r²SCAN gives η-Fe5Si3(0001) a surface energy per unit area of 1.84 J/m².
HSE predicts that MgBi2Te4 in R-3m, #166 has a calculated direct gap E_g^dir of 1.18 eV and a calculated band gap with SOC of 0.12 eV.
HSE gives huntite-type neodymium gallium borate (remark: 4f levels left out) a calculated direct gap E_g^dir of 6.80 eV.
DD-RSH-CAM with spin-orbit coupling predicts that wurtz-stannite GaCd2AgS4 has an offset of the lowest direct gap above the band gap calculated with DD-RSH-CAM of 0.00 eV.
r²SCAN predicts that OsDyB2 in Pnma, #62 has a shear modulus of elasticity of 137 GPa and an E-modulus of 341 GPa.
r2SCAN+rVV10 predicts that a neutral Te vacancy (V_{Te}) in ZrAg3Te4 in P-43m, #215 has a change in total supercell magnetisation on introducing a vacancy of 0.00 μ_B.
r2SCAN+rVV10 gives In4Co2Sc5 in Pbam, #55 a surface energy of the most stable facet and termination of 1.23 J/m².
r²SCAN predicts that VTi3C4 in R-3m, #166 has a formation energy of -0.88 eV/atom.